Computed values

Formula	Method	Result
magnesium tetraboride (100)/indium arsenide (111)A	r2SCAN+rVV10	work of separation per unit area 0.811 J/m^2; d_min (film–substrate) 2.61 Å
TiW(110) [bcc (110)]/copper(110), coincidence cell 2	r2SCAN+rVV10	work of separation per unit area 4.15 J/m^2; d_min (film–substrate) 2.58 Å; work function difference (TiW minus Cu) 0.157 eV
lutetium(0001)/cubic tantalum nitride (100)	r2SCAN+rVV10	work of separation per unit area 3.21 J/m^2; d_min (film–substrate) 2.23 Å; work function difference (Lu minus TaN) 0.463 eV
nickel subsulfide (10-11)/titanium carbide (100)	r2SCAN+rVV10	work of separation per unit area 1.60 J/m^2; d_min (film–substrate) 1.81 Å; work function difference (Ni3S2 minus TiC) 0.120 eV